DFT results

rVV10 run on C8H4Cl2N2 in C2/c finished: lowest optical phonon at the zone centre (negative if imaginary) = 37.11 cm⁻¹
WC run on LiCu2F4 in Fd-3m, cubic (remark: doubtful: it includes the strain energy of another functional's geometry) finished: formation energy = -1.68 eV per atom
HSE06 run on ZnCoS2 in P-4m2, tetragonal, in the ZnCoSe2 lattice finished: largest spin moment on one atom = 2.535 μB
r2SCAN run on MoAs in Cmcm finished: elastic Debye temperature = 427.0 K
r2SCAN+D3(BJ) run on C10H6Cl2AgI4N2 in P-1, on the lattice of C10H6Cl2CuI4N2 (remark: doubtful: the cells may be in different spin or electronic states, so their differences needn't come from the stated change) finished: computed band gap = 0.00 eV
MS1 run on Ga4NP2As in P3m1, trigonal, pressurized to 7.5 GPa finished: density of states within about 0.2 eV of the Fermi level = 0.052 states/eV per atom
r2SCAN run on Ta3NbFe4Co4Ga4 in P-43m, cubic, biaxially strained by -1.5% in the (111) plane finished: density of states within about 0.4 eV of the Fermi level = 0.470 states/eV per atom, spin polarisation near the Fermi level = 73.74 %, largest spin moment on one atom = 0.706 μB
HISS run on NbMnGa in P63/mmc, hexagonal (remark: doubtful) finished: spin polarisation near the Fermi level = 3.55 %
PET-OMat-S (machine-learned potential) run on ordered In0.2Ga0.8Sb in Imm2, orthorhombic finished: volume = 31.2 Å³ per atom
PET-OMat-S (machine-learned potential) run on Cu3Ag3Sn2Bi2 in Pm, monoclinic finished: formation energy = 0.09 eV per atom
HSE06 run on BaAg2IrF8 in P2/m, monoclinic, biaxially strained by +1.5% in the (100) plane finished: largest spin moment on one atom = 0.805 μB
PBEsol run on TaFe6Ga in P4/mmm, tetragonal, +3% axial strain in the [001] direction finished: lattice constant a = 3.512 Å, lattice constant c = 7.819 Å, density = 10.09 g/cm³, mean distance to the nearest neighbour = 2.483 Å, shortest distance from Ta to its first shell of neighbours = 2.483 Å, longest distance from Ta to its first shell of neighbours = 2.691 Å
PBEsol run on Mg3VO4 in Cmmm, orthorhombic finished: volume = 9.4 Å³ per atom
PBEsol run on Sr3Mg3In2Ga in P-62m finished: volume = 28.7 Å³ per atom
rev-vdW-DF2 run on NbPt4S6Se4 in P3m1, trigonal, +1.6% axial strain in the [11-20] direction finished: volume = 19.7 Å³ per atom
PET-OMAD-S+D3(BJ) (machine-learned potential) run on Al5P2AsSb2 in I-4m2, tetragonal finished: volume = 23.4 Å³ per atom
HSE06 run on MnCdNi2 in I4/mmm, tetragonal finished: computed band gap = 0.00 eV
MACE-MPA-0 (machine-learned potential) run on AgAu2PdIn2 in P3m1 finished: elastic constant C11 = 134.1 GPa, elastic constant C12 = 95.56 GPa, elastic constant C13 = 71.74 GPa, elastic constant C33 = 135.3 GPa, elastic constant C44 = 9.43 GPa
r2SCAN run on La2FeIr4Sn3 in P-4m2, tetragonal finished: elastic constant C13 = 118.4 GPa, elastic constant C33 = 197.6 GPa, elastic constant C44 = 36.12 GPa, largest spin moment on one atom = 3.220 μB, Poisson's ratio (Hill average) = 0.382, longitudinal speed of sound in a polycrystal = 4.016 km/s
vdW-DF-C09 run on WCo2 in C2/m, monoclinic finished: computed band gap = 0.00 eV
vdW-DF3-opt2 run on CrNb4 in I4/m, tetragonal finished: density of states within about 0.2 eV of the Fermi level = 1.259 states/eV per atom
AM05 run on Cu2AlGaO4 in P-6m2, hexagonal finished: computed smallest direct gap = 1.957 eV
vdW-DF-C09 run on La5AgS8 in I-4, tetragonal, biaxially strained by +0.8% in the (100) plane finished: computed smallest direct gap = 1.800 eV
PBEsol+DMFT run on CuAu-type NbIr, (100)-plane biaxial strain: -2.4%, cell clamped out of plane finished: largest lasting moment of a d shell in the paramagnet = 0.084 μB, largest instantaneous moment of a d shell = 1.710 μB, mass enhancement of the quasiparticles = 1.069
PET-OMat-S (machine-learned potential) run on CoIr6Al in P4/mmm, tetragonal finished: formation energy = -0.19 eV per atom
PBEsol run on Ti4Ru2Fe4Ir2Zn3Ga in Fmm2 finished: density of states within about 0.4 eV of the Fermi level = 0.911 states/eV per atom, spin polarisation near the Fermi level = -57.55 %, largest spin moment on one atom = 1.413 μB
HSE06 run on CsKIn2Pb2 in P4mm, tetragonal finished: computed band gap = 0.00 eV
r2SCAN run on La12Sn3Al in P4/mmm, tetragonal, in the La12Zn3Al lattice finished: mean distance to the nearest neighbour = 3.495 Å, mean distance from the Sn site to its 12 nearest neighbours = 3.513 Å
HSE06+D3(BJ) run on C14H12O8S4 in P-1, +0.5% uniaxial strain along [001] finished: computed band gap = 1.60 eV
PBEsol run on Sn2Mn3S3Se2 in R3m, rhombohedral, in the Sn2Cd3S3Se2 lattice finished: magnetic moment = 1.47 μB per atom
PBEsol run on Y2Sc2BiS3 in Cmmm, orthorhombic finished: bulk modulus = 89 GPa
PBEsol+D3 run on Li2BeSiTe4 in P1, triclinic finished: computed smallest direct gap = 0.620 eV